Crystal  Space group  System  Functional  ΔV/V0 [%]
Y2AgGa  P4/mmm  at 6 GPa  PBEsol  -6.778
Ni3Cu3Sn2  R-3m  pressure: 10 GPa  PBE  -6.154
Ir2Si  P63/mmc  at 10 GPa  r²SCAN  -3.023
Nb5CN4  P-6m2  pressure: 6 GPa  PBEsol  -1.768
paraelectric lithium niobate  R-3c  pressure: 10 GPa  PBEsol  -5.524
MgCdPb2O4  P4mm  pressure: 6 GPa  rev-vdW-DF2  -14.41
TiSi2C3  P3m1  pressure: 5 GPa  PBEsol  -2.639
GaAlP2  R3m  pressure: 1.5 GPa  PBEsol  -1.671
Hf2ZrTiO8  P-4m2  pressure: 1.5 GPa  PBE  -0.905
paraelectric lithium tantalate  -  pressure: 4 GPa  PBEsol  -2.336
YPt2InP  P4/nmm  pressure: 15 GPa  PBEsol  -8.713
KScTi2O6  I-42m  at 12 GPa  PBEsol  -5.442
CuIn2PS2  I-4m2  pressure: 3 GPa  PBEsol  -3.782
Si5C4Ge  P3m1  pressure: 8 GPa  PBEsol  -7.742
In2GaAlO6  R3  pressure: 8 GPa  PBEsol  -3.757
InGa3Se2S2  P3m1  at 1.5 GPa  PBE+D3(BJ)  -4.255